First-principles data

amorphous InGaZnO₄ with a low mass density of 5.24 g cm⁻³, O atom (bonded to 1 In, 1 Ga and 1 Zn at 1.86 to 2.17 Å), defect-free, quenched sample 4 / HSE06 on r²SCAN geometries (remark: such values missed their lab check; a learned potential made the glass) / quadrupole coupling C_Q of ¹⁷O: 6.31 MHz